Calculated properties

When a C_O center in monoclinic HfO2 (O site type: 3 × Hf at mean 2.08 Å, spin polarization 1 μB at q = +3 and 0 μB at q = +2) is calculated with r²SCAN + one-dimensional multiphonon theory with HSE06 coupling (remark: it has rearranged away from the named sites; one charge is never the lowest (negative U); the spin is unsure; the host also self-traps holes; the repulsion is overstated; such values missed their lab check badly, and real capture can be far faster), the direct multiphonon capture cross-section at 300 K (hole capture at charge +2) is 1.6e-24 cm².